LAK on r2SCAN geometries run on amorphous 4:1:1 indium-gallium-zinc oxide, O atom (neighbours In at 2.14 Å (which has 5 O), In at 2.20 Å (6 O), In at 2.26 Å (6 O), In at 2.27 Å (5 O); 3.6 Å from the defect) at an O vacancy (charge +2; the missing O was bonded to 3 In; nearest metals In at 2.3 Å, In at 2.4 Å, In at 2.8 Å, In at 3.6 Å and In at 3.6 Å) (remark: such values missed their lab check; a learned potential made the glass; includes a lasting rearrangement of the glass) finished: quadrupole coupling C_Q of ¹⁷O = -1.49 MHz, field-gradient asymmetry η = 0.54
harmonic transition-state theory on rev-vdW-DF2 run on the reaction SiH4* → SiH3* + H* on Ir(211) precovered with 14.6 F per nm², 1.09 nm² cell (remark: this method missed its lab check on clean surfaces' barriers; the layer rearranges into a lower form than its reference; it may split as it lands; the layer has a lower arrangement that the search missed; counts from the reactant's rearranged layer; the top may be too high, as its layer is in a higher form than the reactant's; the barrier may be too low, as DFT didn't follow the whole path) finished: log10 of the forward rate constant in s⁻¹ (200 °C) = 2.8, log10 of the forward rate constant in s⁻¹ (300 °C) = 4.5, log10 of the forward rate constant in s⁻¹ (400 °C) = 5.7
r2SCAN+rVV10 run on amorphous InGaZnO4 with 6.9 OH per nm², band of the O-H stretch of hydrogen-bonded OH bonded to Ga and In (the lower in wavenumber of 2 such; one mode per cell) at the reacting site before the step O-H* + O-SiH2(NEt2)* → (O)2SiH2* + HNEt2 (earlier: SiH2(NEt2)2 binds at O-H and loses NEt2 as HNEt2), 1.2 nm² cell (remark: such values missed their lab check in r2SCAN+rVV10; one small patch, and a learned potential made the glass) finished: harmonic wavenumber = 3249 cm-1, harmonic wavenumber with D in place of H = 2371 cm-1
ωB97X-D3(BJ) run on gas-phase formation of AlH(CH3)Cl and Si(CH3)4 from Al(CH3)2Cl and SiH(CH3)3 via ligand exchange finished: reaction entropy at 298 K and 1 bar = -18.1 J/(mol K), zero-point contribution to the reaction enthalpy = -1.1 kJ/mol
r2SCAN+rVV10//rev-vdW-DF2 run on decomposition of chemisorbed or physisorbed CH2CHCH2 to surface-bound CH2CHCH and H on Co/Si-terminated CoSi2(110) (remark: not checked against measurements) finished: reaction energy (each species adsorbed separately) = -0.31 eV
HSE06 run on alpha-quartz SiO2 (space group P3221), Os on Si's site, charge +2, spin 1, about C2 symmetry, nucleus: Si with 4 O at 1.58 to 1.74 Å, 3.25 Å from the atom with the most spin, mean of 2 alike (remark: the ground state is unsure; the isotropic part lacks core polarization) finished: isotropic ²⁹Si hyperfine coupling a = -5.46 MHz, axial ²⁹Si hyperfine coupling b (A∥ = a + 2b) = -1.05 MHz
optB88-vdW//rev-vdW-DF2 run on SiH2Cl2 adsorbed on Si-terminated MnP-structured RhSi(011) (b < a < c) precovered with 12.6 Si nm⁻², in-plane cell area 1.58 nm² (remark: the same calculation in rev-vdW-DF2 missed its lab check on clean surfaces; the search may have missed a lower arrangement of the layer) finished: adsorption energy (negative if bound) = -0.51 eV
HSE06-D3//r2SCAN+rVV10 run on CO2 on Ge(100)-(2×1) with each dimer atom capped by a single H, 0.78 intact molecules per nm² (remark: not checked against measurements) finished: adsorption energy (negative if bound) = -0.20 eV
r2SCAN with a full core hole run on In-Zn-O in the amorphous phase (In:Zn at. ratio 1:2), O atom (neighbours Zn at 2.01 Å (which has 4 O), Zn at 2.03 Å (5 O), In at 2.05 Å (4 O), In at 2.25 Å (4 O); 2.44 Å from the defect) at an O vacancy (charge 0; the missing O was bonded to 4 In; nearest metals In at 1.7 Å, In at 1.8 Å, In at 2.5 Å, Zn at 2.9 Å and In at 2.9 Å), 1 eV smearing, energy calibration from the experimental ZnO peak position (remark: not checked against measurements; a learned potential made the glass; includes a lasting rearrangement of the glass) finished: peak cross-section of the O K-edge absorption (1st of 4 peaks) = 0.72 Mb, peak cross-section of the O K-edge absorption (2nd of 4 peaks) = 0.78 Mb, peak cross-section of the O K-edge absorption (3rd of 4 peaks) = 0.78 Mb, peak cross-section of the O K-edge absorption (4th of 4 peaks) = 0.55 Mb
r²SCAN run on amorphous In-Ga-Zn oxide (In:Ga:Zn = 3:2:1), O atom (bonded to 4 In; 3.78 Å from the defect) at an O vacancy holding one H (charge -1; as H on metal; the missing O was bonded to 1 In, 1 Ga and 1 Zn; nearest metals In at 1.7 Å, Ga at 1.8 Å, Ga at 2.7 Å, Ga at 3.1 Å and In at 3.7 Å) (remark: such values missed their lab check; a learned potential made the glass; metals trap two of the electrons, and in HSE06 such forms are almost never as stable as charge +1; includes a lasting rearrangement of the glass; the sign means little, as η is near 1) finished: quadrupole coupling C_Q of ¹⁷O = 2.72 MHz, field-gradient asymmetry η = 1
HSE06 run on wurtzite gallium nitride (space group #186), Fe–Be defect pair (Fe_{Ga}–Be_{Ga}), charge 0, spin 3, about C1 symmetry, nucleus: Ga with 4 N at 1.93 to 1.95 Å, 3.16 Å from the atom with the most spin (remark: a state with opposed spins is lower; not HSE06's ground state; the isotropic part lacks core polarization) finished: principal ⁶⁹Ga hyperfine value (smallest in size) = -9.66 MHz, principal ⁶⁹Ga hyperfine value (middle in size) = -11.6 MHz, principal ⁶⁹Ga hyperfine value (largest in size) = -12.3 MHz
harmonic transition-state theory on r2SCAN+rVV10//rev-vdW-DF2 run on the reaction BH3* → BH2* + H* on Rh(211) precovered with 1.7 hfac per nm², 1.78 nm² cell, hfac: hexafluoroacetylacetonate (remark: the same calculation in rev-vdW-DF2 missed its lab check on clean surfaces' barriers; the layer has a lower arrangement that the search missed; the search may have missed a lower arrangement of the layer; any barrier to entering the layer is left out; the slab's lower magnetic state isn't used) finished: log10 of the reaction probability per collision from the gas (300 °C, if the layer doesn't block it) = 0.0
r2SCAN on r2SCAN+rVV10 geometries run on bare AlN(10-10), C atom (bonded to H, 2 C and Ru; one of 7 alike) of intact adsorbed Ru(EtCp)2, coverage 0.59 per nm² (remark: partly dissociated, with a bond stretched by over 18%) finished: Bader charge of C (ground state) = -0.15 e, Bader charge of C (with the core hole, counting its charge) = -1.23 e, adsorbate's gain of Bader electrons with the core hole (which overstates the charge transfer) = 0.24, range of the initial-state C 1s shifts over the like atoms (highest less lowest) = 0.69 eV
transition-state theory on RPBE with r2SCAN+rVV10's prefactor run on adsorbed Al monomer on Cu(100) stretched biaxially by 1.5% (remark: not checked against measurements; the prefactor is assumed, and may be tenfold off) finished: rate per path of exchange with a surface atom (25 °C) = 170000 s⁻¹, rate per path of exchange with a surface atom (100 °C) = 5.6e+06 s⁻¹, rate per path of exchange with a surface atom (250 °C) = 3e+08 s⁻¹, rate per path of exchange with a surface atom (400 °C) = 2.8e+09 s⁻¹
HISS run on interstitial H in amorphous In-Hf oxide (In:Hf = 5:1), mean over sites (remark: a learned potential made the glass; not checked against measurements; some of its traps are shallow in r2SCAN, and may ionise in a larger cell) finished: energy as a hydroxyl beside two trapped electrons less that as a hydride (charge -1) = -0.30 eV
r2SCAN+rVV10 run on antipolar o-ZrO2 (Pbca) doped with 6.25 cat.% Sc and with H on 3.12% of the anion sites, zero stress, one Zr30Sc2O62H2 special quasirandom structure (SQS) finished: effective coordination number of H = 3.0, mean bond length of H = 2.195 Å
PBEsol ΔSCF on r2SCAN+rVV10 geometries run on Si(100)-(2×1) with two F atoms per dimer, one at each end, F atom (in F4S, which has no bond to the surface; bonded to S; F-S 1.75 Å; one of 2 alike) of reacted SF6 (split into F4S (with no bond to the surface) and 2 × F (on Si)), at a coverage of 0.85/nm² (remark: not checked against measurements; other products may be lower) finished: core-level F 1s binding-energy shift (relative to F bonded to S in gaseous SF6) = -3.76 eV
rev-vdW-DF2 run on Al(CH3)2–H bond-breaking step AlH(CH3)2* → Al(CH3)2* + H* on Al-terminated Al3Ta(110) with 8.6 CH3 nm⁻² preadsorbed, in-plane cell area 1.4 nm² (remark: this method missed its lab check on clean surfaces' barriers; the layer has a lower arrangement that the search missed; the layer rearranges into a higher form than its reference, and a lower one may exist) finished: energy of the transition state relative to the gas-phase reactant = 0.94 eV
r2SCAN ΔSCF on r2SCAN+rVV10 geometries run on Si0.5Ge0.5(100)-(2×1), with one Cl on each dimer atom, F atom (bonded to Si of the surface; one of 3 alike) of reacted ClF3 (split into Cl (on Si) and 3 × F (on Si)), coverage 0.82 per nm² (remark: not checked against measurements; one random arrangement of the alloy; other products may be lower) finished: core-level F 1s binding-energy shift (relative to F bonded to Cl in gaseous ClF3, a mean over 3 such atoms) = -1.26 eV, initial-state part of the F 1s shift (relative to F bonded to Cl in gaseous ClF3, a mean over 3 such atoms) = -0.11 eV, final-state (screening) part of the F 1s shift (relative to F bonded to Cl in gaseous ClF3, a mean over 3 such atoms) = -1.15 eV
HSE06 ΔSCF on r2SCAN geometries run on Ga-Zn-O in the amorphous phase (Ga:Zn at. ratio 1:5), Zn atom (with a share of the trapped electrons; neighbours O at 2.00, 2.00 and 2.09 Å; nearest metal Zn at 2.43 Å; 2.25 Å from the defect) at interstitial H (charge -1; as a hydroxyl; nearest metals Zn at 2.2 Å, Zn at 2.4 Å, Zn at 2.4 Å, Zn at 2.4 Å and Zn at 2.8 Å) (remark: not checked against measurements; a learned potential made the glass; it may ionize in a larger cell; metals trap two of the electrons, and in HSE06 such forms are almost never as stable as charge +1; includes a lasting rearrangement of the glass; without the cell's charged background, about 0.2 eV higher per unit of positive charge) finished: core-level Zn 2p binding-energy shift (relative to its element's mean in the defect-free film) = -0.70 eV
r2SCAN-D4/SMD//B3LYP-D4 run on reaction of Si(NH2)(OH)2-NHSiH3 (Si3N4 cluster model) with two HF in water to break the Si–N bond, associative route in 1 M pre-associated etchant with 3 extra explicit solvent waters (remark: this method missed its lab check) finished: Gibbs energy of the reactant complex relative to the separated reactants (25 °C) = -20.3 kJ/mol, Gibbs energy of the first transition state relative to the separated reactants (Si-F forms and H transfer, 25 °C) = 1.6 kJ/mol, Gibbs energy of the first intermediate relative to the separated reactants (adduct, 25 °C) = -47.1 kJ/mol, Gibbs energy of the second transition state relative to the separated reactants (2 H transfers, 25 °C) = -30.3 kJ/mol, Gibbs energy of the second intermediate relative to the separated reactants (adduct, 25 °C) = -61.9 kJ/mol, Gibbs energy of the product complex relative to the separated reactants (25 °C) = -99.5 kJ/mol
binary-encounter-Bethe (BEB) theory on G0W0 levels//ωB97X-D3(BJ) run on gaseous AsH(NMe2), name: (dimethylamido)hydridoarsenic (remark: not checked against measurements) finished: total electron-impact ionization cross section at 50 eV = 12.8 Å², total electron-impact ionization cross section at 70 eV = 13.2 Å², total electron-impact ionization cross section at 100 eV = 12.6 Å², total electron-impact ionization cross section at 200 eV = 9.68 Å², total electron-impact ionization cross section at 500 eV = 5.54 Å², total electron-impact ionization cross section at 1000 eV = 3.32 Å²
HSEsol run on zircon-type hafnium silicate, Y–P defect pair (Y_{Hf}–P_{Si}), lowest-energy configuration for each charge state (remark: its two charges lie on unlike sites or axes; not checked against measurements) finished: transition level above valence band (0/-2) = 6.08 eV, pressure coefficient of the transition level's height above the valence band (0/-2) = 22 meV/GPa, pressure coefficient of the transition level's depth below the conduction band (0/-2) = 0 meV/GPa
HSE06 ΔSCF run on GeO2 on Ge(001), O atom (bonded to 2 Ge at 1.74 to 1.76 Å with an angle of 151°; 3.0 Å from the defect's centre; 1.3 Å into the amorphous GeO2 from the interface) at an O vacancy (charge 0; 0.1 Å into the amorphous GeO2 from the interface) in a stack (remark: atoms' shifts narrowly missed their lab check; one small model of the interface) finished: core-level O 1s binding-energy shift (relative to the mean line inside the amorphous GeO2 without the defect) = -0.72 eV